Crystal	Space group	Case	Method	Remark	Hall carrier density at 295 K from the absolute value of the average Hall coefficient [×10²² cm⁻³]	Hall mobility at 295 K normalized to a 1 nm mean free path [cm2/V·s]
PtYGe2	Immm	structure optimized with r2SCAN, axes chosen so that c > b > a	HSE06 + Boltzmann transport with a constant mean free path	the same calculation in r2SCAN missed its lab check; so anisotropic that a polycrystal's value can lie far from the mean	1.36	1.73